compound & space group & case & method & substitution energy E_sub [eV] \\
\hline
Hf3Co3Ga & Cmcm & Si substituting for Ga, 1 in 6 & PBEsol & -0.6 \\
Mn5Si3-type Y5Si3 & - & substitutional Ti on the Si site (Ti_Si), 1 in 12 & HSE06 & 3.3 \\